Computed values

- Y3Mg3N [Fd-3m, cubic]: r²SCAN free-carrier plasma frequency 1.69 eV, RMS Fermi velocity 2.27 ×10⁵ m/s, bulk resistivity × electron mean free path 41.9 ×10⁻¹⁶ Ω m²
- Sc2ZrZnN [P4/mmm, tetragonal]: r²SCAN magnitude of CQ(Zr) 70.4 MHz, highest Zr NQR frequency 21.1 MHz, EFG tensor eigenvalue Vzz for Zn 0.94 ×10²¹ V/m², electric field gradient asymmetry η at the zinc nucleus 0.00, magnitude of CQ(Zn) 2.77 MHz, highest Zn NQR frequency 0.830 MHz
- MnTeO2 [R-3m, rhombohedral]: r²SCAN+U reflectivity (450 nm) 55 %, reflectivity (550 nm) 60 %, reflectivity (633 nm) 63 %, reflectivity (650 nm) 63 %
- ordered Zr3In0.5Al0.5 [Pm-3, cubic]: r²SCAN imaginary part of the interband dielectric function at 3 eV 11, imaginary part of the interband dielectric function at 5 eV 7.0
- CrV4Se8 [F-43m, cubic]: r²SCAN (remark: elastically unstable) density 5.36 g cm⁻³
- TiNiCu [I4mm, tetragonal]: r²SCAN Fermi-level DOS projected onto Ti 3d orbitals (per eV per Ti atom) 0.62, Fermi-level DOS projected onto Ni 3d orbitals (per eV per Ni atom) 0.30, Fermi-level DOS projected onto Cu 3d orbitals (per eV per Cu atom) 0.043
- MgNi6Sn [P-6m2, hexagonal]: r²SCAN EFG tensor eigenvalue Vzz for Mg -0.16 ×10²¹ V/m², electric field gradient asymmetry η at the magnesium nucleus 0.05, magnitude of CQ(Mg) 0.775 MHz, highest Mg NQR frequency 0.232 MHz, EFG tensor eigenvalue Vzz for Sn 1.17 ×10²¹ V/m², electric field gradient asymmetry η at the tin nucleus 0.74
- K2CuMnS4 [Fddd, orthorhombic]: r²SCAN average partial charge on potassium by Bader partitioning 0.84 e, average partial charge on copper by Bader partitioning 0.57 e, average partial charge on manganese by Bader partitioning 1.15 e, average partial charge on sulfur by Bader partitioning -0.85 e
- Sc6RhAg5 [Cmmm, orthorhombic]: r²SCAN calculated bandgap energy 0.00 eV
- Hf3Zr3CuSb2 [P-62m, hexagonal]: r²SCAN free-carrier plasma frequency 2.86 eV, RMS Fermi velocity 2.81 ×10⁵ m/s, bulk resistivity × electron mean free path 17.8 ×10⁻¹⁶ Ω m², ωp,min 1.81 eV, largest principal plasma frequency 4.24 eV, ρλ along the most favorable axis 8.28 ×10⁻¹⁶ Ω m²
- K3Al2Sb3 [Cmcm, orthorhombic]: r²SCAN+rVV10 CBM effective mass 0.57 m_0
- PtAuAl4 [P4/mmm, tetragonal]: r²SCAN free-carrier plasma frequency 7.63 eV, RMS Fermi velocity 10.7 ×10⁵ m/s, bulk resistivity × electron mean free path 9.43 ×10⁻¹⁶ Ω m², ωp,min 7.38 eV, largest principal plasma frequency 7.75 eV, ρλ along the most favorable axis 9.16 ×10⁻¹⁶ Ω m²